DFT results

Compound & Symmetry & Case & Method & Remark & Result \\
\hline
cubic GaAs & - & carbon interstitial, charge +1, spin 1/2, about C2v symmetry, nucleus: Ga with 1 C at 1.90 Å and 2 As at 2.36 Å, 1.9 Å from the atom with the most spin & HSE & the isotropic part lacks core polarization & A$_{iso}$(⁶⁹Ga) -122 MHz; Ga-69 dipolar hyperfine constant A$_{dip}$ (A∥ = A$_{iso}$ + 2A_dip) -1.57 MHz \\
α-quartz SiO$_2$ & - & carbon substituting for oxygen, charge +1, spin 1/2, about C1 symmetry, nucleus: Si with 3 O at 1.58 to 1.86 Å and 1 C at 1.84 Å, part of the defect, 1.84 Å from the atom with the most spin & PBEsol on HSE06 geometries & this charge is never the stable one; the isotropic part lacks core polarization & isotropic HFCC of ²⁹Si 47.2 MHz; ²⁹Si dipolar hyperfine coupling T (A∥ = a$_{iso}$ + 2T) -3.01 MHz \\
H-transfer step from adsorbed CCH$_2$CH$_2$CH(O)CHC to the W(110) surface, CCH$_2$CH$_2$CH(O)CHC* → CCHCH$_2$CH(O)CHC* + H* & - & - & r2SCAN+rVV10//rev-vdW-DF2 & not checked against measurements & reaction energy with each species adsorbed separately -0.29 eV \\
diamond (C) & - & chlorine substitutional, charge state +2, 1 unpaired electron, free-carrier scattering neglected, defect concentration 1 × 10²⁰ cm⁻³ & HSE06 (partly with r2SCAN force constants) + T-matrix and Boltzmann transport & the same calculation in r2SCAN missed its lab check on dopants that give free carriers; leaves out scattering by the defect's spin or reorientation; from a small supercell, whose images affect the defect strongly; the force constants are rough & lattice contribution to thermal conductivity at room temperature including boundary scattering with L$_b$ = 20 nm 61.2 W m⁻¹ K⁻¹; lattice contribution to thermal conductivity at room temperature including boundary scattering with L$_b$ = 100 nm 151 W m⁻¹ K⁻¹; lattice contribution to thermal conductivity at room temperature including boundary scattering with L$_b$ = 1000 nm 269 W m⁻¹ K⁻¹ \\
elementary step RuH$_2$(PF$_3$)$_3$* + * → RuH$_2$(PF$_3$)$_2$* + PF$_3$* on Ru(0001) & - & - & RPBE//rev-vdW-DF2 & an earlier saddle may be higher & E$_a$ from the adsorbed reactant 0.18 eV \\
reaction of Si(CH$_3$)$_3$-OSi(CH$_3$)$_3$ with the OH⁻ ion in water that breaks the Si-O bond & - & associative pathway, 3 additional explicit waters, etchant concentration 1 mol/L & LC-ωPBE-D3(BJ)/SMD//B3LYP-D4 & this method missed its lab check; the change with temperature is unreliable & log10 of the reaction rate per bond in 1/s from the Eyring equation at 80 °C with 1 M etchant -2.5 \\
a free-standing (011) film of 8 cation layers cut from monoclinic (P21/c) Hf0.5Zr0.5O2 & - & Hf and Zr in alternate planes, at +1.5% biaxial strain, bare & r2SCAN+rVV10 & not checked against measurements & mean d(M–O_2c) on the higher-E$_{vac}$ face 1.97 Å; ⟨q$_{Bader}$⟩ of O bound to 2 cations at the higher-E$_{vac}$ surface -1.21 e; mean d(M–O_3c) on the higher-E$_{vac}$ face 2.13 Å; ⟨q$_{Bader}$⟩ of O bound to 3 cations at the higher-E$_{vac}$ surface -1.33 e \\
3-layer stack of GaSe in AbbA CaaC AccA stacking & - & stacking notation starts at the bottom, capitals mark anions & r2SCAN+rVV10 & - & vertical distance between the adjacent surface atomic planes of layers 1 and 2, counted from the bottom 3.296 Å; vertical distance between the adjacent surface atomic planes of layers 2 and 3, counted from the bottom 3.327 Å \\
the gas-phase reaction HfCpCl3 + Si(NH2)4 → Hf(NHSi(NH2)3)CpCl2 + HCl & - & second reactant: a molecular model of an amino group; surface modeled: silicon nitride & ωB97M-V//ωB97X-D3(BJ) & not checked against measurements; the pair has a much lower bound form, so the molecule may stay on the site instead; the new group bends back onto the metal, which a surface may not allow & enthalpy of reaction at 298 K 20.5 kJ mol⁻¹; reaction free energy ΔG at 100 °C and 1 bar 39.0 kJ mol⁻¹; reaction free energy ΔG at 200 °C and 1 bar 44.4 kJ mol⁻¹; reaction free energy ΔG at 300 °C and 1 bar 49.8 kJ mol⁻¹; reaction free energy ΔG at 400 °C and 1 bar 55.2 kJ mol⁻¹ \\
gas-phase reaction Li(OiPr) → LiH + Me2CO & - & - & transition-state theory on CCSD(T)//ωB97M-V & not checked against measurements; the saddle lies below the separated products & log10(k∞/s⁻¹) at 200 °C -4.2; log10(k∞/s⁻¹) at 300 °C -0.4; log10(k∞/s⁻¹) at 400 °C 2.2 \\
As$_2$Se$_3$ & C2/m, monoclinic & magnesium substituting for arsenic, at the 4i position with 6 Se nearest neighbours, average bond length 2.68 Å, with elemental reservoirs & rev-vdW-DF2 with HSE06 band edges & not checked against measurements & formation energy with the Fermi level at midgap -2.10 eV; most stable charge state with the Fermi level at midgap -1 e \\
HfSi(210) slab & Pnma, orthorhombic & outer planes as cut: Si2/Si2/Hf2/Hf2 at depths of 0.0/1.7/1.9/2.4 Å, axes: 6.9 × 3.8 × 5.2 Å & rev-vdW-DF2 & not checked against measurements & workfunction 5.07 eV \\
the second transition state in the aqueous cleavage of the Ge-Si bond of Ge(SiH3)2(OH)-SiH3 (a cluster model of SiGe) by OH⁻ & - & 3 further explicit waters, etchant at 1 mol/L, direct path with no adduct; at this point: H transfer & ωB97M-V/SMD//B3LYP-D4 & - & IAO-derived charge of the germanium center 0.82 e; IAO atomic charge on the departing Si atom 0.01 e \\
the gas-phase protolysis AlF3 + HCl → AlClF2 + HF & - & - & transition-state theory with Eckart tunneling on ωB97M-V//ωB97X-D3(BJ) & this method missed its lab check on rates; in ωB97M-V at 300 °C it's limited by the products' separation, so only an upper bound; overstated, as the saddle lies below the reactants & log10 of the high-pressure-limit rate constant (cm³ molecule⁻¹ s⁻¹) at 100 °C -12.2; log10 of the high-pressure-limit rate constant (cm³ molecule⁻¹ s⁻¹) at 200 °C -11.5; log10 of the high-pressure-limit rate constant (cm³ molecule⁻¹ s⁻¹) at 300 °C -11.2; log10 of the high-pressure-limit rate constant (cm³ molecule⁻¹ s⁻¹) at 400 °C -11.2 \\
a-ZrO$_2$-coated a-Al$_2$O$_3$ & - & interstitial H (charge +1; at the interface; nearest its centre are H at 0.0 Å, O at 1.0 Å and O at 2.2 Å) in a stack & PBEsol on HSE06 geometries & atoms' shifts narrowly missed their lab check; one small model of the interface & defect-induced initial-state O 1s CLS of a single atom at 3.1 Å from the centre of the defect 0.17 eV; defect-induced initial-state Zr 3d CLS of a single atom at 3.2 Å from the centre of the defect 0.19 eV; defect-induced initial-state O 1s CLS of a single atom at 3.4 Å from the centre of the defect 0.20 eV \\
gaseous Y(NEt2)3 & - & - & PBE0-D3(BJ) & - & dipole moment 3.32 D; HOMO energy level -5.07 eV; theoretical E$_{LUMO}$ − E$_{HOMO}$ 4.34 eV; ZPVE 1079.8 kJ mol⁻¹; standard molar entropy at 298 K 665 J/(mol K); ω of the strongest IR band (harmonic) 2920 1/cm \\